1. LiNiPtSb [P4/nmm], (101) surface, no spin: DFT (PBEsol) (remark: perhaps lowered by a distortion) surface energy 0.97 J/m2
2. Al1 As1 Be1 Te1 [R3m], (01-15) surface plane: DFT (r2SCAN) (remark: may be polar) surface energy 0.91 J/m2
3. Ag3Au3In [Ama2], (001) surface: DFT (r2SCAN) surface energy 0.75 J/m2
4. Cr1 Li1 O6 Te2 [P3], (0001) surface plane: r2SCAN+U surface energy 0.45 J/m2
5. Ba₂CaWO₆ (barium calcium tungsten oxide) [I4/m], (112) surface plane: r2SCAN+U surface energy 1.14 J/m2
6. F8 S1 Si1 [R3], (10-14) surface plane: r2SCAN+rVV10 (remark: may be polar) surface energy 0.22 J/m2
7. KZn4As2P [P4/mmm], (102) surface: DFT (r2SCAN) surface energy 0.36 J/m2
8. Be2 Pd1 S1 Se2 [P-4m2], (201) surface plane: DFT (r2SCAN) (remark: may be polar) surface energy 0.71 J/m2
9. Fe₂CoP₆ (iron cobalt phosphide) [P-1], (001) surface plane, spin polarisation off: DFT (r2SCAN) surface energy 1.45 J/m2
10. CsLa₂Ag₃Te₅ (cesium lanthanum silver telluride) [Cmcm], (130) surface plane: r2SCAN+rVV10 surface energy 0.42 J/m2
11. Ge1 Hf1 S3 [R3c], (01-15) surface plane: r2SCAN+rVV10 surface energy 0.58 J/m2
12. Li₂MnF₄ (lithium manganese fluoride) [P4₁22], (001) surface plane: r2SCAN+U surface energy 0.54 J/m2
13. Na2Ga3N3H2 [R3m], (01-15) surface: DFT (r2SCAN) (remark: may be polar) surface energy 1.27 J/m2
14. tetragonal Mo₅Si₃, (100) surface plane: DFT (r2SCAN) surface energy 2.55 J/m2
15. In1 K3 Sb10 Sn6 Zn7 [R3c], (11-20) surface plane: DFT (r2SCAN) surface energy 0.35 J/m2
16. NaCuO₂ (sodium copper oxide) [Cmcm], (021) surface plane: r2SCAN+U surface energy 0.50 J/m2